Calculated properties

crystal  space group  method  result  lab value
α-TeO2  P4_12_12  HSE06, of the electrons alone, at long wavelengths  n_max − n_min 0.119; index of refraction 2.132  size of the birefringence 0.16 (paratellurite, single crystal, at 589 nm), refractive index 2.26 (at 633 nm)
AgMgInBr6  R3  optB86b-vdW  crystallographic density Dx 4.78 g/cm^3; energy relative to the most stable decomposition products -3 meV atom⁻¹  -